{"compound": "orthorhombic barium disilicide", "system": "As_Si defect, 4c site (0.2, 0.25, 0.47), most favorable growth conditions for this defect", "method": "r2SCAN with HSE06 band edges", "formation energy with Fermi level at valence band top (charge +1) [eV]": 0.10}
{"compound": "cubic Bi12GeO20", "space_group": "I23", "system": "Cl_O defect, 8c site (0.3, 0.3, 0.3), most favorable growth conditions for this defect", "method": "r2SCAN with HSE06 band edges", "remark": "further charges may be stable", "formation energy with Fermi level at valence band top (charge +1) [eV]": -0.83}